formula	symmetry	system	theory	remark	result
Ta2Mo	Fmmm	(001) surface, 6.8 Å film	PBE	-	vacuum work function 4.69 eV
Y6InAlN8	C2/m	-	HSE03	-	calculated widest band gap in the vicinity of the Fermi level 1.470 eV; calculated energy gap between occupied and unoccupied states 1.470 eV
BaTiS2O	P4/mmm	-	r2SCAN	-	density ρ 4.576 g/cm^3; mean nearest-neighbour distance 2.401 angstrom; average distance from O to its 2 nearest neighbors 1.927 angstrom; average distance from S to its 2 nearest neighbors 2.499 angstrom
HfSn3Se8	P-3m1	two-dimensional crystal, 2 layers	HSE06@PBE	-	calculated bandgap 0.81 eV
SrTiO3	P4/mmm	N_O defect (site 2 of 2), under +1.5% of biaxial strain in the (001) plane, 1 in 18	r2SCAN	-	total spin moment ms of the cell 1 μB; max. atomic spin moment ms 0.574 μB
2H-WSe2	P63/mmc	neutral Se vacancy, 24-atom cell, W-rich	r2SCAN+rVV10	doubtful: it includes the strain energy of another functional's geometry	E_form 2.30 eV
Pt5Rh3	I4/mmm	V_Rh[0] defect (next to 10 Pt and 2 Rh), 32-atom cell, Pt-rich	PBEsol	-	E_form 1.04 eV
La2CoNi7Zn2	P-6m2	-	PET-OMat-S (machine-learned potential)	-	C44 54.03 GPa; frequency of the highest optical mode at Γ in the computed cell 299.6 cm⁻¹; energy relative to the composition-weighted average of LaNi4Zn and LaCo4Zn in their P-6m2 forms 8.383 meV per atom; ν (Hill average) 0.309; longitudinal sound velocity vl (polycrystalline) 4.846 km/s; transverse acoustic velocity vT in polycrystalline form 2.546 km/s